At the r2SCAN+D3(BJ) level, GeSbSe3 [R-3, no. 148] shows a unit cell dimension a of 6.771 Å, a c-axis length of 20.25 Å, a mass per unit volume of 5.344 g/cm3, an average nearest-neighbour interatomic distance of 2.477 Å, a minimum distance from Ge to its nearest neighbors of 2.371 Å and a longest center-to-vertex distance in the Ge coordination polyhedron of 2.376 Å.